Calculated properties

The (11-20) facet of Li4SrAs2 (space group No. 166) (6.6 Å thick) was studied in mBEEF, where its E_vac − E_CBM equals 3.08 eV.
The (11-20) facet of MgPbSe2 (space group No. 160) (6.0 Å thick) was studied in r2SCAN+rVV10, where its E_vac − E_CBM equals 3.35 eV.
Within PBEsol, the (001) facet of IrBiSe (space group No. 198) (12.6 Å thick) is found to have an E_vac − E_CBM of 4.45 eV.
Within vdW-DF3-opt2, the (10-10) surface of MgZn2F6 (space group P-31m) (8.8 Å film) is found to have an E_vac − E_CBM of 3.86 eV.